Computed values

CH3 adsorbed on Si-terminated NiSi2(111) precovered with 3.5 CH3 per nm², 1.15 nm² cell
functional: rev-vdW-DF2
net Bader charge on the adsorbate: -0.63 e
work function change on adsorption: -0.03 eV
highest harmonic wavenumber of the adsorbate: 3024 cm-1

CH3CH2CH2CH3 adsorbed on Ir(100)
functional: rev-vdW-DF2
remark: this method missed its lab check on binding energies
harmonic free energy of adsorption at 10 Pa (200 °C): 0.53 eV
harmonic free energy of adsorption at 10 Pa (300 °C): 0.76 eV
harmonic free energy of adsorption at 10 Pa (400 °C): 0.99 eV